First-principles data

Q: What does r2SCAN+U give for the (1 0 1) tetragonal MoGdO4 surface (I4_1/amd) (outermost layer Gd, subsurface 2 O)?
A: The moment within spheres of topmost atoms (Gd) is 6.81 μB and the moment within spheres of topmost atoms (Mo) is 0.42 μB.

Q: What does r2SCAN meta-GGA give for the (1 1 2) tetragonal gadolinium orthoniobate surface (outermost layer O, subsurface 2 O)?
A: The moment within spheres of topmost atoms (Gd) is 6.83 μB.

Q: What does r2SCAN+U give for the (1 0 0) β-bismuth iron oxide surface (Pnma) (outermost layer 2 O, subsurface Bi)?
A: The moment within spheres of topmost atoms (Fe) is 3.78 μB.

Q: What does r2SCAN meta-GGA give for the (1 1 0) tetragonal Pt5Co4 surface (I4/mmm) (outermost layer Co, subsurface 2 Pt)?
A: The moment within spheres of topmost atoms (Co) is 2.26 μB and the moment within spheres of topmost atoms (Pt) is 0.37 μB.